Calculated properties

* LaNiAs2 (space group I-4m2), (110) surface: RPBE RPBE-calculated hydrogen adsorption energy ΔE_H* 0.37 eV, RPBE-calculated sulfur adsorption energy ΔE_S* -0.372 eV, RPBE adsorption energy of H relative to that of S 0.74 eV
* Sc7Hg2Te2 (space group Imm2): r²SCAN cell volume per atom 23.9 Å³ per atom
* Ag1 Ga1 Hg2 S4 (space group I-42m): NEVPT2 position of the ⁴A_2(⁴F) → ⁴T_1(⁴F) band of Co²⁺ 0.797 eV, Co²⁺ ⁴T_1(P) band position 2.33 eV
* Fe14 Ga1 Mn1 (space group Cmmm): r²SCAN ΔHf 0.00 eV atom⁻¹
* (203)-oriented N3 Sr1 Zr2 surface (space group Pnma): r²SCAN surface energy σ 0.80 J m-2
* (111)-oriented Ag4 Cd1 Dy1 surface (space group F-43m): RPA, on RPBE's structures RPA adsorption energy of CO -0.73 eV
* beta-strontium aluminate (space group P63), H_{i}: r²SCAN binding energy (BE) of one additional H atom -2.26 eV, volume occupied by a single inserted H atom 1.4 Å^3, change in total cell magnetisation on addition of one hydrogen atom 1 μB
* (011)-oriented Al1 Fe1 Sc1 surface (space group Amm2): r²SCAN (remark: on the Sc2Al side of (011), C next to Al and Sc, H to Fe and Sc) final-state energy for CH4 dissociation onto adjacent sites (r2SCAN) -0.67 eV
* (001)-oriented Ba1 Cu1 Te3 Y1 surface (space group Cmcm): r²SCAN surface energy σ 0.45 J m-2
* Ge2 Sb2 Sc5 (space group Cmce): r2SCAN+rVV10 ⟨γ⟩_Wulff 1.20 J m-2, fraction of the Wulff shape covered by the predominant {hkl} family 31 %, flatness of the minimum-surface-energy crystal shape 1.32, elongation of the crystal's equilibrium form 1.02, ECS sphericity 0.93, energy of formation of a 5 nm nanocrystal -0.836 eV atom⁻¹
* ZnSe2 (zinc diselenide) (space group P-421m): r²SCAN bulk modulus 19 GPa
* BaSb2O6 (barium antimonate) (space group P-31m), gap: HSE06, wavelength: 589, thickness: 500: r2SCAN with independent particles and HSE06's gap, where absorption reaches 1 per μm (remark: by direct transitions alone, 0.50 eV above the indirect gap) optical absorption edge taken at α = 1 μm⁻¹ 5.43 eV
* In2SeS2 (space group I41md): r²SCAN ΔHf -0.70 eV atom⁻¹
* Ba3 Li1 Pb3 (space group C2/m): r2SCAN+rVV10 magnetization M 0.00 μB/atom
* SnIrSe (space group P21): r²SCAN ΔHf -0.45 eV atom⁻¹
* (010)-oriented Ba4 C4 F2 Mg1 N8 surface (space group P21/c): r²SCAN surface energy σ 0.67 J m-2